First-principles data

When Zr3TaC (Pm-3m) is calculated with r2SCAN+SOC, the average volume per atom is 19 A^3/atom.